Relaxed structures from a DFT study of the aqueous cleavage of the Ti-N bond of Ti(NH2)3-NHTi(NH2)3 (a cluster model of a nitrogen-rich nitride of Ti) by HF2⁻; 3 further explicit waters

They can include metastable forms and fragments. Learned potentials proposed many of the starting structures.

An intermediate (2 F, 20 H, 7 N, 3 O and 2 Ti atoms, charge -1, singlet), relaxed in B3LYP-D4 in a continuum of water:
34
pbc="F F F"
N -3.218 -0.169 1.066
Ti -1.163 1.396 0.592
N -2.785 2.521 -0.543
N -1.456 0.016 -1.387
N -0.114 -0.356 1.242
Ti 1.782 -1.24 0.471
N 2.673 -2.8 -0.984
N 1.729 0.234 -1.4
N 2.242 0.738 1.505
F 0.282 -2.122 -0.549
F 3.757 -0.858 0.249
O -1.523 2.143 2.12
O 1.952 -2.271 1.799
O 0.152 2.308 -0.096
H -4.135 0.246 0.885
H -3.204 -1.064 0.571
H -2.824 3.496 -0.238
H -3.723 2.137 -0.41
H -0.893 -0.829 -1.218
H -2.414 -0.279 -1.58
H -1.106 0.452 -2.242
H 2.098 -3.64 -1.057
H 3.622 -3.071 -0.724
H 1.33 -0.145 -2.258
H 2.666 0.57 -1.625
H 0.003 -0.253 2.252
H 3.231 0.951 1.374
H -3.196 -0.389 2.063
H 2.724 -2.391 -1.919
H -2.615 2.537 -1.551
H 1.16 1.049 -1.114
H -0.748 -1.149 1.139
H 2.041 0.759 2.505
H 1.673 1.471 1.062

An intermediate (2 F, 20 H, 7 N, 3 O and 2 Ti atoms, charge -1, singlet), relaxed in B3LYP-D4 in a continuum of water:
34
pbc="F F F"
N -0.489 -3.942 0.907
Ti -0.961 -1.97 -0.143
N -2.432 -1.718 2.032
N 0.526 -1.258 1.613
N -1.393 0.142 -0.245
Ti -0.087 1.812 -0.776
N 0.955 2.979 -2.568
N 1.788 0.395 -0.993
N 1.623 3.225 0.012
F 0.196 1.504 1.204
F -0.599 0.982 -2.499
O -2.39 -2.613 -0.904
O -1.226 3.057 -0.665
O 0.331 -2.123 -1.294
H -1.133 -4.163 1.669
H 0.454 -3.972 1.301
H -2.572 -2.583 2.56
H -2.093 -1.023 2.701
H 0.299 -1.568 2.558
H 0.481 -0.229 1.594
H 1.496 -1.527 1.438
H 0.37 2.774 -3.378
H 1.895 2.642 -2.788
H 2.412 0.375 -0.185
H 2.373 0.564 -1.812
H -2.156 0.212 -0.92
H 2.557 3.018 -0.349
H -0.552 -4.715 0.24
H 1.018 3.994 -2.475
H -3.361 -1.409 1.738
H 1.378 -0.55 -1.097
H -1.801 0.399 0.655
H 1.64 3.071 1.02
H 1.456 4.22 -0.15
